DFT results

compound	symmetry	case	method	remark	result
C$_{18}$H$_{24}$CdN$_{10}$O$_6$	P$\bar{1}$	n-type carriers	r2SCAN with spin–orbit coupling	The electrons are so heavy that they may hop rather than move in bands, which the calculation assumes	900 K Seebeck coefficient when doped to 1e+18 carriers per cubic centimeter -770 μV K⁻¹; 900 K Seebeck coefficient when doped to 1e+19 carriers per cubic centimeter -571 μV K⁻¹; 900 K Seebeck coefficient when doped to 1e+20 carriers per cubic centimeter -372 μV K⁻¹; 900 K Seebeck coefficient when doped to 1e+21 carriers per cubic centimeter -163 μV K⁻¹
KLiTmF$_5$	P2$_1$/c	-	DFT (r2SCAN)	-	average frequency weighted by the K partial VDOS 148 cm-1; average frequency weighted by the Li partial VDOS 418 cm-1; average frequency weighted by the Tm partial VDOS 145 cm-1; average frequency weighted by the F partial VDOS 282 cm-1
antiperovskite Sc$_3$InC	Pm$\bar{3}$m	holes in the valence band	r2SCAN with spin–orbit coupling	The undoped crystal's own electrons and holes change the coefficient by 10 μV/K or more up to 10²⁰ per cm³ at 300 K, up to 10²⁰ at 600 K and up to 10²¹ at 900 K, and the second set's often at heavier doping and lower temperature too. Those values, of which some even have their sign reversed, hang on the overlap, and on giving electrons and holes the same relaxation time. r2SCAN can close a real gap. HSE06 gives these bands no gap	300 K Seebeck coefficient when doped to 1e+18 carriers per cubic centimeter -38 μV K⁻¹; 300 K Seebeck coefficient when doped to 1e+19 carriers per cubic centimeter -36 μV K⁻¹; 300 K Seebeck coefficient when doped to 1e+20 carriers per cubic centimeter -9 μV K⁻¹; 300 K Seebeck coefficient when doped to 1e+21 carriers per cubic centimeter 50 μV K⁻¹
Hg2CdZnS4	I-42m	electrons	r2SCAN with spin–orbit coupling	The undoped crystal's own electrons and holes change the coefficient by 10 μV/K or more up to 10¹⁸ per cm³ at 900 K, and the second set's often at heavier doping and lower temperature too. Those values hang on the gap, and on giving electrons and holes the same relaxation time. r2SCAN usually makes a gap too narrow. HSE06 gives these bands a gap of 1.38 eV	largest ratio of power factor to scattering time at room temperature 1.2 ×10¹⁰ W/(m K² s); largest ratio of power factor to scattering time at 600 K 3.3 ×10¹⁰ W/(m K² s); largest ratio of power factor to scattering time at 900 K 6.1 ×10¹⁰ W/(m K² s)